Computed values

1. Cs2SnAs2 in Ibam: HSE06 + SOC intrinsic a-axis conductivity normalised by the relaxation time τ at 900 K 0.00011 ×10¹⁸ per Ω m s, ratio of b-axis electrical conductivity to relaxation time at 900 K without doping 0.00010 ×10¹⁸ per Ω m s, undoped electrical conductivity over relaxation time along the c axis at 900 K 0.00047 ×10¹⁸ per Ω m s